First-principles data

1. tetragonal SrTiO3, Ni_Ti, total spin moment of 1 μB in the -1 charge state and 2 μB in the -2 charge state: DD-r²SCAN (remark: one charge is never the lowest (negative U); depends on the cell's size; may include a distortion of the host itself; such values missed their lab check) PL FWHM (0 K, electron capture, initial charge -1) 0.60 eV